Simulation summary

MgO (space group Fm-3m), Ni on Mg's site, net spin 2 μB at charge 0 and 1 μB at charge -1 by r²SCAN + one-dimensional multiphonon theory with HSE06 coupling (remark: the carrier changes its orbital on the way; from an extrapolated curve; such values missed their lab check badly, and real capture can be far faster) => direct non-radiative multiphonon capture cross-section for electrons at 300 K, defect initially in charge state 0 9.9e-17 cm²